First-principles data

r2SCAN on r2SCAN+rVV10 geometries gives the reaction Si-CH3 + HBr → Si-Br + CH4 of one molecule with one Si-CH3 bond in hydrogenated amorphous silicon carbide (a-SiC:H, 42 at.% H, Si40C44H60 cell) (for cleavage of one typical Si–C bond of length 1.89 Å, Si center bound to 4 C, departing C bound to 3 H and 1 Si, angles at C of 111°, 111° and 112° to the bond) (remark: the same calculation in r2SCAN+rVV10 missed its lab check on reaction energies; the glass is a bond-switching model) a final-state energy relative to the free reactant molecule and pristine glass (by-product in the gas phase, negative if exoergic) of -1.26 eV.
r2SCAN+rVV10 predicts that the etch step (*Si)SiBr3 + Br(g) → *Si• + SiBr4(g) (Br• breaking the last Si-Si back bond; once the site has reacted with 2 HBr) on Si(100)-(2×1), with one H on each dimer atom (1.18 nm² cell) (remark: this method missed its lab check on barriers; a barrierless path may exist; semilocal DFT tends to lower or remove radicals' barriers; the path was followed in a higher electronic state) has an E_a from the adsorbed state of 0.66 eV and a barrier for the reverse step, starting from the adsorbed products of 2.27 eV.
HISS predicts that Mg on Ga's site next to a vacancy of Ga in beta-Ga2O3 (space group C2/m) (on the Ga site with 4 O neighbours at a mean 1.84 Å and the Ga site with 4 O neighbours at a mean 1.84 Å, net spin 1 μB at charge +1 and 2 μB at charge 0, in a metastable form at charge 0) (remark: the same atoms are lower as another defect; one charge is never the lowest (negative U); the pair isn't bound at some charges; the carrier changes its orbital on the way; one vibration describes it poorly; the host also self-traps holes; from an extrapolated curve; such barriers missed their lab check, and real ones can be far lower) has a classical hole-capture energy barrier from the crossing of the configuration-coordinate curves, initial charge 0 of 0.45 eV and an activation barrier for capture of a hole at charge 0, Marcus model of 0.13 eV.
HSE06 on r2SCAN+rVV10 geometries predicts that Ca/Nb-codoped ZrO2 in the antipolar Pbca phase, 6.25 cation% Ca and 12.5 cation% Nb (0 GPa, Zr26Nb4Ca2O64 quasirandom supercell, single configuration) (remark: not checked against measurements) has a calculated energy band gap (counting any defect levels) of 4.21 eV.